DFT (r2SCAN) predicts that the (110) surface of TiCo8 [I4/mmm] (10.5 Å film) (remark: doubtful) has a net magnetic moment μ of 1.43 μB/atom.